Simulation summary

Q: What does GGA-PBEsol give for AuS₂Sb (P3m1)?
A: The mean atomic volume is 25.2 Å³/atom.

Q: What does GGA-PBEsol give for BeS₂Zn (P3m1)?
A: The mean atomic volume is 16.7 Å³/atom.